Simulation summary

* cubic KBa₃Ge₂Ta₂O₁₂ (Pn-3m, #224): r2SCAN meta-GGA formation energy -2.67 eV/atom